First-principles data

compound, symmetry, system, method, remark, result
NaBi12O20, I23, -, r2SCAN meta-GGA, -, volumetric mass density 9.06 g/cm^3; energy relative to competing phases 82 meV atom⁻¹; cohesive energy E_c 3.77 eV atom⁻¹; DOS(E_F) 0.55 per eV per atom
Hf5Ir3B, P63/mcm, (21-31) surface, DFT (PBEsol), -, E_surf 2.1 J m-2
ordered CsGa₀.₅Al₀.₅Se₁.₅S₀.₅, "C2/c, No. 15", -, r2SCAN meta-GGA, -, volume per atom 31 Å³/atom
CsSn₂CN₃H₆Br₆, "R3, No. 146", -, r²SCAN+rVV10, -, volume per atom 22 Å³/atom
ordered Mg₀.₅Zn₀.₅SnAs₂(1 0 1) slab, "I4̄, No. 82", -, r²SCAN+rVV10, may be polar, E_surf 0.9 J m-2
La₄Si₂AsO₈Cl, "P2₁/m, No. 11", -, r²SCAN+rVV10, -, enthalpy of formation -3.3 eV atom⁻¹
TiNbTe4, C2/m, no spin, r²SCAN+D4, -, enthalpy of formation -0.7 eV atom⁻¹
CaCoSi, P4/nmm, -, r2SCAN meta-GGA, -, magnetization M 0.0 μ_B/atom
LiCaCd₃InO₆, "C2, No. 5", -, HSE06 hybrid DFT, -, calculated E_g 2.5 eV
Li₄Ba₆Sr₆Ag₂Sc₆Hf₃O₂₄Te₆, "F222, No. 22", -, r2SCAN meta-GGA, -, enthalpy of formation -3.0 eV atom⁻¹
Nb2VSe4, P21/m, -, r2SCAN meta-GGA, -, K_0 66 GPa
Sr3Cr4P4, I4/mmm, -, r²SCAN+rVV10, -, exfoliation energy 47.2 meV Å⁻²; exfoliation energy per unit area without the van der Waals term 36.6 meV Å⁻²
Nd₂MgNiO₆, "P2₁/c, No. 14", -, r²SCAN+U, -, volume per atom 11 Å³/atom
NaMn₃Si₃, "P6₃/m, No. 176", -, r2SCAN meta-GGA, the magnetic order is undecided, magnetization M 1.3 μ_B/atom
Rb₄Dy₃BiO₈, "P6₃/mmc, No. 194", -, HSE06 hybrid DFT, 4f levels left out, calculated band gap with SOC 3.52 eV
TmYBi₂(101̄4) slab, "R3̄m, No. 166", slab: large, r2SCAN meta-GGA, -, DFT-r2SCAN adsorption energy of atomic hydrogen 0.90 eV; E_ads of CO (r2SCAN) -0.77 eV; ΔE(H*) − ΔE(CO*) computed with r2SCAN 1.67 eV